* cubic AlMn (#221): DFT (PBEsol) volume 12.4 Å³/atom
* SnGeSb4Te8, sheet: HSE06 hybrid DFT (remark: doubtful: the k-points may have missed a band edge, or a crossing of bands) calculated energy band gap 0.35 eV
* SnCd3Br8 (P-6m2): GLLB-SC (remark: doubtful) electron effective mass m* 0.50 m₀
* InNbO4 (P-4m2), at 2 GPa: DFT (PBEsol) lattice parameter a 3.496 angstrom, c lattice constant 5.414 angstrom, theoretical density 6.819 g/cm^3, average nearest-neighbor distance ⟨d_NN⟩ 2.016 angstrom, shortest Nb–neighbor distance in the first coordination shell 1.950 angstrom, maximum distance from Nb to its first-shell neighbors 1.950 angstrom